DFT results

ScFeGeH [P4/nmm, #129] | DFT-r2SCAN | μ<sub>0M</sub> 0.62 T | spin polarization P at the Fermi energy 24 %
Fe<sub>2</sub>VSe<sub>4</sub> [Cm, #8] | DFT-r2SCAN | electric field gradient V<sub>zz</sub> at V -1.75 ×10²¹ V/m² | η of the EFG at V 0.49 | size of the V NMR quadrupolar coupling C<sub>Q</sub> 2.20 MHz | highest V NQR frequency 0.461 MHz
Ca<sub>2</sub>Ni<sub>4</sub>As<sub>3</sub>P [P-4m2, #115] | DFT-r2SCAN | λ at the reflectance dip 440 nm | dip reflectance 30 %
MnZn<sub>2</sub> [P6/mmm, #191] | DFT-r2SCAN | electric field gradient V<sub>zz</sub> at Mn -3.01 ×10²¹ V/m² | η of the EFG at Mn 0.12 | size of the Mn NMR quadrupolar coupling C<sub>Q</sub> 24.1 MHz | highest Mn NQR frequency 7.19 MHz | electric field gradient V<sub>zz</sub> at Zn 5.05 ×10²¹ V/m² | η of the EFG at Zn 0.12
Sr2ScAg3Sb4 [P-4m2] | r2SCAN+rVV10 | interband contribution to ε<sub>2</sub> at 3 eV 13 | interband contribution to ε<sub>2</sub> at 5 eV 6.1
Tl<sub>2</sub>SrSnCl<sub>6</sub> [R3, #146] | r2SCAN+rVV10 | Bader volume averaged over Tl sites 34.3 Å3 | Bader volume averaged over Sr sites 19.1 Å3 | Bader volume averaged over Sn sites 23.6 Å3 | Bader volume averaged over Cl sites 33.7 Å3
ZrNb<sub>4</sub>Ir<sub>5</sub> [P4/mmm, #123] | DFT-r2SCAN | electric field gradient V<sub>zz</sub> at Zr -7.49 ×10²¹ V/m² | η of the EFG at Zr 0.00 | size of the Zr NMR quadrupolar coupling C<sub>Q</sub> 31.9 MHz | highest Zr NQR frequency 9.56 MHz
RbHgRuBr<sub>6</sub> [P312, #149] | DFT-HSE06 | calculated lowest direct bandgap 1.73 eV
FrAmCl<sub>3</sub> [I4/mcm, #140] | r2SCAN+rVV10 | hull distance 13 meV per atom | calculated density 5.48 g/cm^3 | SOC-corrected formation energy -2.400 eV atom⁻¹
caesium dihydrogen phosphate [P2<sub>1</sub>/m, #11] | DFT-r2SCAN | number of 5p electrons per cesium atom in filled states 6.0 | barycentre of the filled part of the Cs 5p band referenced to the valence band edge E<sub>v</sub> -5.77 eV | number of 1s electrons per hydrogen atom in filled states 0.4 | barycentre of the filled part of the H 1s band referenced to the valence band edge E<sub>v</sub> -7.78 eV | number of 3p electrons per phosphorus atom in filled states 1.1 | barycentre of the filled part of the P 3p band referenced to the valence band edge E<sub>v</sub> -5.05 eV
La<sub>2</sub>InGa<sub>4</sub>Al<sub>3</sub> [P-4m2, #115] | DFT-r2SCAN | Fermi-level DOS projected onto Al 3p orbitals (per eV per Al atom) 0.18
K<sub>2</sub>CdNpS<sub>4</sub> [P2/m, #10] | r2SCAN+rVV10 | hull distance 20 meV per atom | E<sub>coh</sub> 4.05 eV atom⁻¹ | calculated density 4.59 g/cm^3 | SOC-corrected formation energy -1.498 eV atom⁻¹
Sc<sub>5</sub>Ga<sub>2</sub>Ge [I4/mcm, #140] | DFT-r2SCAN | Fermi-level DOS projected onto Sc 3d orbitals (per eV per Sc atom) 0.96 | Fermi-level DOS projected onto Ga 4s orbitals (per eV per Ga atom) 0.015 | Fermi-level DOS projected onto Ga 4p orbitals (per eV per Ga atom) 0.20 | Fermi-level DOS projected onto Ge 4s orbitals (per eV per Ge atom) 0.004 | Fermi-level DOS projected onto Ge 4p orbitals (per eV per Ge atom) 0.052
Cs<sub>3</sub>NbBr<sub>7</sub> [Cm, #8] | r2SCAN+rVV10 | electron effective mass for density of states calculations 4.2 m_0 | conduction band effective density of states N<sub>c</sub> at 300 K 2.1e+20 per cm³ | energy difference from the first conduction band to the next with the same spin 0.02 eV | energy distance to the bottom of the conduction band of opposite spin 0.48 eV | valence-band hole effective mass 17 m_0 | hole DOS effective mass 8.8 m_0
KYFeCl<sub>6</sub> [C2, #5] | r2SCAN+U+rVV10 | electron effective mass for density of states calculations 3.8 m_0 | conduction band effective density of states N<sub>c</sub> at 300 K 1.8e+20 per cm³ | energy difference from the first conduction band to the next with the same spin 0.17 eV | energy distance to the bottom of the conduction band of opposite spin 1.02 eV | valence-band hole effective mass 23 m_0 | hole DOS effective mass 7.4 m_0
CeNiAs [P-6m2] | DFT-r2SCAN | Bader volume averaged over Ce sites 20.2 Å3 | Bader volume averaged over Ni sites 16.1 Å3 | Bader volume averaged over As sites 22.1 Å3